Computed values

With r2SCAN+SOC, we obtain for the neutral lanthanum vacancy in tetragonal RuLaCa2Sr in P4/mmm, No. 123 (periodic cell with 30 atoms) an electronic density of states near the Fermi level (within about 0.4 eV) of 0.846 states/eV per atom.